Computed values

According to PBE+D3(BJ), SnGeSb4Te8 (Cm) has a shortest Sn–neighbor distance in the first coordination shell of 2.977 Å and a longest center-to-vertex distance in the Sn coordination polyhedron of 3.292 Å. At the DFT-r2SCAN level, ScInN2 (P4/mmm) shows a C33 of 317.0 GPa and a C44 of 141.2 GPa. According to SCAN, Mg2AuCd (Fm-3m) has an electronic density of states near the Fermi level (within about 0.2 eV) of 0.259 states/eV per atom and an average electron speed at the Fermi level of 13.51 10⁵ m/s. According to DFT-PBEsol, Ge3S2Se (P-3m1) (remark: without LO-TO splitting) has a highest optical phonon frequency at Γ of 253 cm^-1.